Computed values

| Compound | Symmetry | System | Method | Remark | Result |
|---|---|---|---|---|---|
| wurtzite AlN | - | Ca_Al–O_N complex, minimum-energy configuration at every charge state | r²SCAN | not checked against measurements | lowest principal value of the force dipole tensor at defect charge q = 0 (positive when it dilates the crystal) 9.4 eV; intermediate principal elastic dipole component, charge 0 (sign convention: positive = expansive) 13.8 eV; maximum eigenvalue of the elastic dipole tensor Pij for q = 0 (positive = expansive) 17.8 eV |
| o-HfO₂ | Pca2₁, No. 29 | Al_Hf–Si_Hf complex, minimum-energy configuration at every charge state | HSE | not checked against measurements | lowest principal value of the elastic dipole tensor for q = -3, EF = E_VBM (positive = expansive) 2.6 eV; intermediate principal double-force moment of the defect (elastic dipole, positive = expansive), charge -3, Fermi level at the top of the valence band 14.0 eV; largest principal value of the elastic dipole tensor in charge state -3 with the Fermi level at the VBM (positive for lattice expansion) 24.2 eV |
| alpha-Al₂O₃ | R3̄c, No. 167 | Mg_Al–Zn_Al complex, minimum-energy configuration at every charge state | DD-r²SCAN | the supercell may bias an open shell's anisotropy; not checked against measurements | lowest principal value of the elastic dipole tensor for q = +1, EF = E_VBM (positive = expansive) 16.3 eV; intermediate principal double-force moment of the defect (elastic dipole, positive = expansive), charge +1, Fermi level at the top of the valence band 20.6 eV; largest principal value of the elastic dipole tensor in charge state +1 with the Fermi level at the VBM (positive for lattice expansion) 24.4 eV |
| zinc-blende AlAs | F-43m | interstitial C, in the lowest form on its migration path | r²SCAN | a rival form or path lies close; not checked against measurements | lowest principal value of the elastic dipole tensor for q = -2, EF = E_VBM (positive = expansive) -6.6 eV; intermediate principal double-force moment of the defect (elastic dipole, positive = expansive), charge -2, Fermi level at the top of the valence band -2.4 eV; largest principal value of the elastic dipole tensor in charge state -2 with the Fermi level at the VBM (positive for lattice expansion) 14.9 eV |
| rock-salt ZrN | Fm3̄m, No. 225 | Sn_Zr–V_Zr complex, in the lowest-lying minimum on its diffusion path | GGA-PBEsol | a rival form or path lies close; not checked against measurements | P_min, lowest principal value of the elastic dipole tensor Pij (P > 0 for expansion) -1.5 eV; P2, elastic dipole tensor eigenvalue with P1 ≤ P2 ≤ P3 (positive for expansion) -1.1 eV; largest eigenvalue of the defect force-dipole tensor (positive when the defect expands the lattice) -1.1 eV |
| Au | Fm-3m | Mg on Au's site next to a vacancy of Au, in the lowest form on its migration path | r²SCAN | a rival form or path lies close; the same calculation in PBEsol missed its lab check | P_min, lowest principal value of the elastic dipole tensor Pij (P > 0 for expansion) -8.4 eV; P2, elastic dipole tensor eigenvalue with P1 ≤ P2 ≤ P3 (positive for expansion) -8.3 eV; largest eigenvalue of the defect force-dipole tensor (positive when the defect expands the lattice) -8.3 eV |
| beta-Si3N4 | P63/m | Si on N's site next to Ti on Si's site, in its lowest form at each charge | DD-r²SCAN | the supercell may bias an open shell's anisotropy; not checked against measurements | lowest principal value of the force dipole tensor at defect charge q = 0 (positive when it dilates the crystal) -7.5 eV; intermediate principal elastic dipole component, charge 0 (sign convention: positive = expansive) 14.1 eV; maximum eigenvalue of the elastic dipole tensor Pij for q = 0 (positive = expansive) 18.0 eV |
| cubic Y2O3 | Ia-3 | Al on Y's site next to a vacancy of Y, in its lowest form at each charge | DD-r²SCAN | not checked against measurements | lowest principal value of the elastic dipole tensor for q = -3, EF = E_VBM (positive = expansive) -7.3 eV; intermediate principal double-force moment of the defect (elastic dipole, positive = expansive), charge -3, Fermi level at the top of the valence band 4.0 eV; largest principal value of the elastic dipole tensor in charge state -3 with the Fermi level at the VBM (positive for lattice expansion) 16.7 eV |
| 4H-SiC | - | S_C–Fᵢ complex, minimum-energy configuration at every charge state | DD-r²SCAN | not checked against measurements | lowest principal value of the force dipole tensor at defect charge q = 0 (positive when it dilates the crystal) 25.2 eV; intermediate principal elastic dipole component, charge 0 (sign convention: positive = expansive) 25.4 eV; maximum eigenvalue of the elastic dipole tensor Pij for q = 0 (positive = expansive) 26.9 eV |
| cassiterite (SnO₂) | - | Bi_Sn defect, minimum-energy configuration at every charge state | DD-r²SCAN | the supercell may bias an open shell's anisotropy; not checked against measurements | lowest principal value of the force dipole tensor at defect charge q = 0 (positive when it dilates the crystal) 10.4 eV; intermediate principal elastic dipole component, charge 0 (sign convention: positive = expansive) 12.6 eV; maximum eigenvalue of the elastic dipole tensor Pij for q = 0 (positive = expansive) 16.0 eV |
| wurtzite GaN | - | Cd_Ga–Sn_Ga complex, minimum-energy configuration at every charge state | HSE | not checked against measurements | lowest principal value of the force dipole tensor at defect charge q = 0 (positive when it dilates the crystal) 17.4 eV; intermediate principal elastic dipole component, charge 0 (sign convention: positive = expansive) 18.5 eV; maximum eigenvalue of the elastic dipole tensor Pij for q = 0 (positive = expansive) 18.8 eV |
| monoclinic ZrO₂ | - | Ge_Zr–Ti_Zr complex, minimum-energy configuration at every charge state | r²SCAN | not checked against measurements | lowest principal value of the elastic dipole tensor for q = -2, EF = E_VBM (positive = expansive) -1.7 eV; intermediate principal double-force moment of the defect (elastic dipole, positive = expansive), charge -2, Fermi level at the top of the valence band 4.3 eV; largest principal value of the elastic dipole tensor in charge state -2 with the Fermi level at the VBM (positive for lattice expansion) 10.9 eV |
| zinc-blende GaP | F4̄3m, No. 216 | Nb_Ga defect, minimum-energy configuration at every charge state | r²SCAN | the spin is unsure; not checked against measurements | lowest principal value of the elastic dipole tensor for q = -1, EF = E_VBM (positive = expansive) 2.5 eV; intermediate principal double-force moment of the defect (elastic dipole, positive = expansive), charge -1, Fermi level at the top of the valence band 2.5 eV; largest principal value of the elastic dipole tensor in charge state -1 with the Fermi level at the VBM (positive for lattice expansion) 5.2 eV |
| zircon-type HfSiO₄ | - | F_O–N_O complex, minimum-energy configuration at every charge state | r²SCAN | the supercell may bias an open shell's anisotropy; not checked against measurements | lowest principal value of the elastic dipole tensor for q = +1, EF = E_VBM (positive = expansive) -0.3 eV; intermediate principal double-force moment of the defect (elastic dipole, positive = expansive), charge +1, Fermi level at the top of the valence band 5.6 eV; largest principal value of the elastic dipole tensor in charge state +1 with the Fermi level at the VBM (positive for lattice expansion) 10.7 eV |
| β-Ga2O3 | C2/m | Ge on Ga's site next to Zn on Ga's site, in its lowest form at each charge | HSE | the supercell may bias an open shell's anisotropy; not checked against measurements | lowest principal value of the elastic dipole tensor for q = +1, EF = E_VBM (positive = expansive) 0.1 eV; intermediate principal double-force moment of the defect (elastic dipole, positive = expansive), charge +1, Fermi level at the top of the valence band 3.7 eV; largest principal value of the elastic dipole tensor in charge state +1 with the Fermi level at the VBM (positive for lattice expansion) 5.8 eV |
| BN | F-43m | S on N's site next to Si on B's site, in its lowest form at each charge | r²SCAN | the pair may not be bound; not checked against measurements | lowest principal value of the elastic dipole tensor for q = +1, EF = E_VBM (positive = expansive) 36.2 eV; intermediate principal double-force moment of the defect (elastic dipole, positive = expansive), charge +1, Fermi level at the top of the valence band 44.6 eV; largest principal value of the elastic dipole tensor in charge state +1 with the Fermi level at the VBM (positive for lattice expansion) 44.6 eV |
| wurtzite BeO | - | B_Be–B_Be complex, minimum-energy configuration at every charge state | HSE | not checked against measurements | lowest principal value of the elastic dipole tensor for q = -1, EF = E_VBM (positive = expansive) -1.0 eV; intermediate principal double-force moment of the defect (elastic dipole, positive = expansive), charge -1, Fermi level at the top of the valence band 10.6 eV; largest principal value of the elastic dipole tensor in charge state -1 with the Fermi level at the VBM (positive for lattice expansion) 25.3 eV |
| alpha-quartz SiO₂ | - | Au_Si defect, minimum-energy configuration at every charge state | HSEsol | the supercell may bias an open shell's anisotropy; depends on the cell's size; not checked against measurements | lowest principal value of the force dipole tensor at defect charge q = 0 (positive when it dilates the crystal) -4.0 eV; intermediate principal elastic dipole component, charge 0 (sign convention: positive = expansive) 7.5 eV; maximum eigenvalue of the elastic dipole tensor Pij for q = 0 (positive = expansive) 15.4 eV |
| rhombohedral AlLaO₃ | R3̄c, No. 167 | Si_Al–Hᵢ complex, minimum-energy configuration at every charge state | DD-r²SCAN | rough, as the host's stress is far from linear; not checked against measurements | lowest principal value of the force dipole tensor at defect charge q = 0 (positive when it dilates the crystal) -6.6 eV; intermediate principal elastic dipole component, charge 0 (sign convention: positive = expansive) 1.3 eV; maximum eigenvalue of the elastic dipole tensor Pij for q = 0 (positive = expansive) 18.6 eV |
| ZrSiO4 | I41/amd | P on Si's site next to interstitial H, in its lowest form at each charge | r²SCAN | not checked against measurements | lowest principal value of the force dipole tensor at defect charge q = 0 (positive when it dilates the crystal) -3.3 eV; intermediate principal elastic dipole component, charge 0 (sign convention: positive = expansive) 0.8 eV; maximum eigenvalue of the elastic dipole tensor Pij for q = 0 (positive = expansive) 4.1 eV |
| rock-salt MgO | - | Li_Mg–Na_Mg complex, minimum-energy configuration at every charge state | HSE | the pair may not be bound; not checked against measurements | lowest principal value of the elastic dipole tensor for q = -2, EF = E_VBM (positive = expansive) 7.6 eV; intermediate principal double-force moment of the defect (elastic dipole, positive = expansive), charge -2, Fermi level at the top of the valence band 7.7 eV; largest principal value of the elastic dipole tensor in charge state -2 with the Fermi level at the VBM (positive for lattice expansion) 8.5 eV |
| fcc Ag | - | Ga_Ag–V_Ag complex, in the lowest-lying minimum on its diffusion path | GGA-PBEsol | this method missed its lab check | P_min, lowest principal value of the elastic dipole tensor Pij (P > 0 for expansion) -5.5 eV; P2, elastic dipole tensor eigenvalue with P1 ≤ P2 ≤ P3 (positive for expansion) -5.2 eV; largest eigenvalue of the defect force-dipole tensor (positive when the defect expands the lattice) -4.6 eV |
| cubic In₂O₃ | - | Ga_In–Oᵢ complex, minimum-energy configuration at every charge state | HSE | the supercell may bias an open shell's anisotropy; not checked against measurements | lowest principal value of the elastic dipole tensor for q = +1, EF = E_VBM (positive = expansive) -1.8 eV; intermediate principal double-force moment of the defect (elastic dipole, positive = expansive), charge +1, Fermi level at the top of the valence band 0.9 eV; largest principal value of the elastic dipole tensor in charge state +1 with the Fermi level at the VBM (positive for lattice expansion) 6.0 eV |
| GaSb-I | - | V_Ga–Hᵢ complex, minimum-energy configuration at every charge state | HSE | not checked against measurements | lowest principal value of the elastic dipole tensor for q = -1, EF = E_VBM (positive = expansive) -7.8 eV; intermediate principal double-force moment of the defect (elastic dipole, positive = expansive), charge -1, Fermi level at the top of the valence band -2.3 eV; largest principal value of the elastic dipole tensor in charge state -1 with the Fermi level at the VBM (positive for lattice expansion) -1.9 eV |